DFT results

Q: What does r2SCAN+D3(BJ) give for a nanosheet of monoclinic ordered Zr0.5Ti0.5Te2 (space group C2/m, monoclinic) (1-layer) (remark: doubtful: two programs disagree under rev-vdW-DF2)?
A: The cleavage energy is 0.39 J/m².

Task: estimate the r2SCAN+D3(BJ) result for a nanosheet of monoclinic Bi2In2Sb2Te9 (space group C2/m, monoclinic) (1-layer).
Answer: cleavage energy 0.32 J/m²

Q: What does rVV10 give for a sheet of AuF2 (space group Cmce) (4 layers)?
A: The cleavage energy is 0.49 J/m².

Q: What does r2SCAN+D3(BJ) give for a nanosheet of monoclinic Zr2TiSnTe8 (space group P2/m, monoclinic) (1-layer)?
A: The cleavage energy is 0.36 J/m².

Q: What does r2SCAN+D3(BJ) give for a nanosheet of monoclinic ordered GaSe0.5S0.5 (space group Pm, monoclinic) (1-layer)?
A: The cleavage energy is 0.27 J/m².

Q: What does rVV10 give for a nanosheet of monoclinic NbPtS2Se2 (space group Pm, monoclinic) (N = 5 layers)?
A: The cleavage energy is 0.52 J/m².

Task: estimate the r2SCAN+rVV10 result for a sheet of TlNbOBr4 (space group C2) (2 layers).
Answer: cleavage energy 0.26 J/m²

Q: What does rVV10 give for a nanosheet of monoclinic Sc2Bi2Sb2Te9 (space group Cm, monoclinic) (N = 2 layers)?
A: The cleavage energy is 0.39 J/m².